amorphous In-Zn oxide (In:Zn = 1:2), O atom (of a hydroxyl; neighbours In at 2.09 Å (which has 5 O), In at 2.17 Å (6 O); H at 0.980 Å; 0.98 Å from the defect) at interstitial H (charge +1; as a hydroxyl; nearest metals Zn at 2.3 Å, In at 2.6 Å, In at 2.8 Å, In at 2.9 Å and Zn at 3.2 Å); r²SCAN (remark: such values missed their lab check; a learned potential made the glass; the sign means little, as η is near 1); C_Q (e²qQ/h) of ¹⁷O: 6.27 MHz; EFG asymmetry parameter η: 0.79
a-Ga-Zn-O (cation ratio Ga:Zn = 1:5), O atom (bonded to 4 Zn; to 3 Zn without the defect; 3.64 Å from the defect) at an O vacancy (charge 0; the missing O was bonded to 4 Zn; nearest metals Zn at 1.4 Å, Zn at 1.9 Å, Zn at 1.9 Å, Ga at 3.3 Å and Zn at 3.5 Å); LAK on r2SCAN geometries (remark: such values missed their lab check; a learned potential made the glass); C_Q (e²qQ/h) of ¹⁷O: 3.42 MHz
amorphous InGaZnO4 of low density (4.75 g/cm³), O atom (bonded to 2 In, 1 Ga and 1 Zn at 2.08 to 2.12 Å), defect-free, quenched sample 6; HSE06 on r2SCAN geometries (remark: such values missed their lab check; a learned potential made the glass); C_Q (e²qQ/h) of ¹⁷O: 3.08 MHz
non-crystalline In–Ga–Zn oxide with [In]:[Ga]:[Zn] = 2:2:1, O atom (bonded to 3 In and 1 Zn; 3.22 Å from the defect) at interstitial H (charge -1; as H on metal; nearest metals Ga at 1.8 Å, Zn at 1.9 Å, In at 2.0 Å, Ga at 3.3 Å and Zn at 3.7 Å); r²SCAN (remark: such values missed their lab check; a learned potential made the glass; usually not the lowest form at this charge); C_Q (e²qQ/h) of ¹⁷O: -2.10 MHz; EFG asymmetry parameter η: 0.71
non-crystalline In–Ga–Zn oxide with [In]:[Ga]:[Zn] = 3:1:2, O atom (bonded to 1 In, 1 Ga and 1 Zn; 3.26 Å from the defect) at an O vacancy (charge 0; the missing O was bonded to 4 In; nearest metals In at 1.7 Å, In at 2.1 Å, In at 2.2 Å, In at 2.4 Å and Ga at 3.4 Å); LAK on r2SCAN geometries (remark: such values missed their lab check; a learned potential made the glass; includes a lasting rearrangement of the glass; the sign means little, as η is near 1); C_Q (e²qQ/h) of ¹⁷O: -2.43 MHz
amorphous In-Zn oxide (In:Zn = 5:1), O atom (bonded to 3 In and 1 Zn at 1.97 to 2.39 Å), defect-free, quenched sample 1; LAK on r2SCAN geometries (remark: such values missed their lab check; a learned potential made the glass); C_Q (e²qQ/h) of ¹⁷O: -2.34 MHz
non-crystalline In–Ga–Zn oxide with [In]:[Ga]:[Zn] = 1:3:6, O atom (bonded to 1 Ga and 2 Zn at 1.85 to 1.94 Å) (the lower in coupling of 2 such), defect-free quenched configuration #3; LAK on r2SCAN geometries (remark: such values missed their lab check; a learned potential made the glass); C_Q (e²qQ/h) of ¹⁷O: 4.86 MHz
non-crystalline In–Ga–Zn oxide with [In]:[Ga]:[Zn] = 5:1:6, O atom (bonded to 2 In and 2 Zn; 2.95 Å from the defect) at an O vacancy (charge 0; the missing O was bonded to 2 In, 1 Ga and 1 Zn; nearest metals Ga at 1.6 Å, In at 1.8 Å, Zn at 2.3 Å, In at 2.7 Å and In at 3.5 Å); r²SCAN (remark: such values missed their lab check; a learned potential made the glass); C_Q (e²qQ/h) of ¹⁷O: 2.76 MHz; EFG asymmetry parameter η: 0.59
amorphous In-Ga oxide (In:Ga = 3:1), O atom (bonded to 3 In and 1 Ga; 3.76 Å from the defect) at an O vacancy (charge 0; the missing O was bonded to 4 In; nearest metals In at 1.9 Å, In at 2.1 Å, In at 2.3 Å, In at 3.0 Å and Ga at 3.2 Å); LAK on r2SCAN geometries (remark: such values missed their lab check; a learned potential made the glass; it may ionize in a larger cell); C_Q (e²qQ/h) of ¹⁷O: 2.14 MHz
amorphous In2O3 (a-In2O3), O atom (bonded to 4 In; 3.28 Å from the defect) at an O vacancy (charge 0; the missing O was bonded to 4 In; nearest metals In at 1.6 Å, In at 1.8 Å, In at 2.2 Å, In at 2.5 Å and In at 3.6 Å); r²SCAN (remark: such values missed their lab check; a learned potential made the glass); C_Q (e²qQ/h) of ¹⁷O: 3.49 MHz; EFG asymmetry parameter η: 0.43
amorphous In-Ga-Zn oxide (In:Ga:Zn = 2:1:2), O atom (bonded to 2 Ga and 1 Zn; 3.78 Å from the defect) at interstitial H (charge -1; as H on metal; nearest metals Zn at 1.6 Å, In at 2.1 Å, Zn at 2.5 Å, Ga at 2.5 Å and Zn at 3.2 Å); LAK on r2SCAN geometries (remark: such values missed their lab check; a learned potential made the glass; usually not the lowest form at this charge; includes a lasting rearrangement of the glass); C_Q (e²qQ/h) of ¹⁷O: 4.37 MHz
non-crystalline In–Ga–Zn oxide with [In]:[Ga]:[Zn] = 4:2:3, O atom (bonded to 1 In, 1 Ga and 2 Zn at 1.91 to 2.25 Å), defect-free quenched configuration #6; r²SCAN (remark: such values missed their lab check; a learned potential made the glass); C_Q (e²qQ/h) of ¹⁷O: -2.63 MHz; EFG asymmetry parameter η: 0.15